Computed values

| crystal | space group | system | method | remark | ¹⁷O principal hyperfine coupling constant (smallest in magnitude) [MHz] | oxygen-17 hyperfine interaction tensor eigenvalue with the middle absolute value [MHz] | ¹⁷O HFC principal value Aii (greatest in magnitude) [MHz] | core spin-polarisation contribution to A_iso(¹⁷O) [MHz] |
|---|---|---|---|---|---|---|---|---|
| alpha-alumina | R-3c, #167 | substitutional ruthenium impurity at the aluminum site (RuAl), charge +1, spin 1, about C1 symmetry, nucleus: O with 3 Al at 1.87 to 2.01 Å and 1 Ru at 1.93 Å, 1.93 Å from the atom with the most spin | hybrid DFT (HSE06) | - | -1.98 | 6.18 | -13.8 | 5.81 |
| monoclinic ZrO2 | P21/c | La on Zr's site next to Ti on Zr's site, charge 0, spin 1/2, about C1 symmetry, nucleus: O with 1 O at 2.16 Å and 3 Zr at 2.16 to 2.20 Å, with the most spin | hybrid DFT (HSE06) | a lower, rearranged state exists | 36.9 | 37.7 | -267 | 87.4 |
| MgO | Fm-3m | S on O's site, charge +3, spin 1/2, about C1 symmetry, nucleus: O with 6 Mg at 2.07 to 2.14 Å, 5.51 Å from the atom with the most spin | hybrid DFT (HSE06) | this charge is never the stable one | 2.03 | 2.06 | -9.72 | 3.22 |
| tetragonal strontium titanate | - | scandium-sodium pair (ScTi–NaSr), charge -1, spin 1/2, about C1 symmetry, nucleus: O with 1 Ti at 1.88 Å, 1 Sc at 2.06 Å, 1 Na at 2.70 Å and 2 Sr at 2.70 to 2.87 Å, 2.53 Å from the atom with the most spin | hybrid DFT (HSE06) | this charge is never the stable one; some of the distortion may be the host's own | 0.13 | 0.82 | -69.4 | 20.3 |